DFT results

Q: What does r²SCAN+SOC give for LaPtPb3 [I4mm]?
A: The V/N is 28.6 Å3/atom.